First-principles data

extra La atom in hydrogenated amorphous silicon carbide (SiC:H) with 42% H, charge +1, Fermi level at mid-gap, mean over cells' lowest sites / r²SCAN+rVV10 on r²SCAN geometries (remark: not checked against measurements; the glass is a bond-switching model) / solution energy (against bulk La) 0.07 eV / solution energy (against a free La atom) -4.15 eV
molybdenum (Mo) (Im-3m), substitutional Rh (Rh_Mo) / PBEsol on r²SCAN geometries (remark: not checked against measurements) / solution energy (against bulk Rh) 0.52 eV
an extra Mo atom in amorphous silicon oxycarbide with 9% C and no H, charge +1, Fermi level at mid-gap, mean over cells' lowest sites / PBEsol on r²SCAN geometries (remark: not checked against measurements; the glass is a bond-switching model) / solution energy (against bulk Mo) 4.64 eV / solution energy (against a free Mo atom) -2.48 eV
interstitial Co in amorphous GeSe2, charge -1, Fermi level at mid-gap, mean over cells' lowest sites / r2SCAN (remark: not checked against measurements; a learned potential made the glass; the guest binds to a flaw of the glass in some cells; charge or spin leaves the guest in some cells) / solution energy (against bulk Co) 0.03 eV / solution energy (against a free Co atom) -4.60 eV
hafnium (Hf) (P63/mmc), vacancy-trapped hydrogen, H next to 3 Hf, including the vacancy's formation, H taken from H2 gas / r2SCAN (remark: not checked against measurements) / solution energy (without zero-point energy) 1.65 eV / solution energy (with zero-point energy) 1.71 eV
amorphous TiO2, one H2O molecule, at one cell's lowest site, centred 2.32 Å from the nearest atom of the undisturbed glass, closest contact H to O 1.95 Å / r²SCAN on r²SCAN+rVV10 geometries (remark: not checked against measurements; a learned potential made the glass; for the intact gas, which may also react with the glass) / solution energy (from the free gas, negative if bound) -0.75 eV
CuAl2 (I4/mcm), Ge on Cu's site, rich limits set by the pure elements or spontaneous vacancies, ignoring other compounds / RPBE on r²SCAN geometries (remark: not checked against measurements) / solution energy (Cu-rich, Ge from bulk Ge) 1.02 eV / solution energy (Al-rich, Ge from bulk Ge) 0.56 eV
ruthenium metal (Ru) (P63/mmc), vacancy-trapped chlorine, Cl next to 9 Ru, including the vacancy's formation, Cl taken from Cl2 gas / r²SCAN+rVV10 on rescaled r²SCAN geometries (remark: not checked against measurements) / solution energy (without zero-point energy) 3.52 eV / solution energy (with zero-point energy from r2SCAN) 3.55 eV
titanium disilicide (TiSi2) (Fddd), substitutional Mo impurity at the Si site (Mo_Si) / r2SCAN (remark: not checked against measurements) / solution energy (against bulk Mo and bulk Si) 1.65 eV
niobium mononitride (NbN) (P-6m2), substitutional Co impurity at the N site (Co_N), rich limits set by the pure elements or spontaneous vacancies, ignoring other compounds / r2SCAN (remark: not checked against measurements) / solution energy (Nb-rich, Co from bulk Co) 5.27 eV / solution energy (N-rich, Co from bulk Co) 7.93 eV
NiAl (Pm-3m), Ga on Ni's site, rich limits set by the pure elements or spontaneous vacancies, ignoring other compounds / PBEsol on r²SCAN geometries (remark: not checked against measurements) / solution energy (Ni-rich, Ga from bulk Ga) 1.76 eV / solution energy (Al-rich, Ga from bulk Ga) 0.64 eV
Si30C10O55H30 model of organosilicate glass (SiCOH) with a methyl-to-silicon ratio of 1:3, one CO2 molecule, at one cell's lowest site, centred 2.87 Å from the nearest atom of the undisturbed glass, closest contact O to H 2.83 Å / PBE0-D3(BJ) on r²SCAN+rVV10 geometries (remark: not checked against measurements; the glass is a bond-switching model) / solution energy (from the free gas, negative if bound) -0.38 eV
rhodium metal (Rh) (Fm-3m), C interstitial defect (C_i), most stable site, C next to 6 Rh, C taken from CH4 with release of H2 / PBEsol on rescaled r²SCAN geometries (remark: the same calculation in r2SCAN missed its lab check on heats of solution) / solution energy (without zero-point energy) 2.25 eV / solution energy (with zero-point energy from r2SCAN) 1.71 eV
hydrogenated amorphous silicon carbonitride (SiCN:H) with 39% H (modelled as Si36N22C28H54), one CO molecule, at one cell's lowest site, centred 2.78 Å from the nearest atom of the undisturbed glass, closest contact C to H 2.69 Å / r²SCAN on r²SCAN+rVV10 geometries (remark: not checked against measurements; the glass is a bond-switching model; for the intact gas, which may also react with the glass) / solution energy (from the free gas, negative if bound) -0.09 eV
niobium monocarbide (NbC) (Fm-3m), substitutional Mo impurity at the Nb site (Mo_Nb) / PBEsol on r²SCAN geometries (remark: not checked against measurements; the ideal crystal is unstable in this method) / solution energy (against bulk Mo and bulk Nb) 1.46 eV
non-crystalline Al3O3N, one H2O molecule, at one cell's lowest site, centred 1.6 Å from the nearest atom of the undisturbed glass, closest contact H to O 1.52 Å / r²SCAN+rVV10 (remark: not checked against measurements; a learned potential made the glass; bonds of the glass change; for the intact gas, which may also react with the glass) / solution energy (from the free gas, negative if bound) 0.29 eV / zero-point correction to the solution energy 0.13 eV
purple gold (AuAl2) (Fm-3m), oxygen trapped by the aluminum vacancy, O next to 3 Al, one Au atom moved from its own site to a site of Al, including the vacancy's formation, O taken from O2 gas, removed Al referred to the pure element / r²SCAN+rVV10 on rescaled r²SCAN geometries (remark: not checked against measurements) / solution energy (without zero-point energy) -0.94 eV / solution energy (with zero-point energy from r2SCAN) -0.92 eV
amorphous HfAl2O5, one He atom, at one cell's lowest site, centred 2.35 Å from the nearest atom of the undisturbed glass, closest contact He to O 2.44 Å / r²SCAN on r²SCAN+rVV10 geometries (remark: not checked against measurements; a learned potential made the glass) / solution energy (from the free gas, negative if bound) 0.33 eV
an extra Ga atom in hydrogenated amorphous silicon carbonitride (SiCN:H) with 39% H, charge +1, Fermi level at mid-gap, mean over cells' lowest sites / r2SCAN (remark: not checked against measurements; the glass is a bond-switching model; the glass settled further in some cells) / solution energy (against bulk Ga) 1.56 eV / solution energy (against a free Ga atom) -1.27 eV
scandium trialuminide (Al3Sc) (Pm-3m), phosphorus trapped by the scandium vacancy, P next to 8 Al and 1 Sc, including the vacancy's formation, P taken from P2 gas, removed Sc referred to the pure element / RPBE on rescaled r²SCAN geometries (remark: not checked against measurements) / solution energy (without zero-point energy) 1.95 eV / solution energy (with zero-point energy from r2SCAN) 1.97 eV
an extra Bi atom in organosilicate glass (SiCOH) with CH2 as a quarter of its bridges, charge +3, Fermi level at mid-gap, mean over cells' lowest sites / PBEsol on r²SCAN geometries (remark: not checked against measurements; the glass is a bond-switching model) / solution energy (against bulk Bi) 8.34 eV / solution energy (against a free Bi atom) 5.44 eV
excess Ru atom dissolved in porous OSG (SiCOH) at two methyl groups per three Si, charge +1, Fermi level at mid-gap, mean over cells' lowest sites / HSE06 on r²SCAN geometries (remark: not checked against measurements; the glass is a bond-switching model) / solution energy (against a free Ru atom) -1.26 eV
ZrN (Fm-3m), Ta on Zr's site, rich limits set by the pure elements or spontaneous vacancies, ignoring other compounds / PBEsol on r²SCAN geometries (remark: not checked against measurements) / solution energy (Zr-rich, Ta from bulk Ta) 1.22 eV / solution energy (N-rich, Ta from bulk Ta) -1.75 eV
ditantalum nitride (Ta2N) (P-31m), substitutional Mo impurity at the Ta site (Mo_Ta), rich limits set by the pure elements or spontaneous vacancies, ignoring other compounds / optB86b-vdW on r²SCAN geometries (remark: not checked against measurements) / solution energy (Ta-rich, Mo from bulk Mo) 0.97 eV / solution energy (N-rich, Mo from bulk Mo) -0.58 eV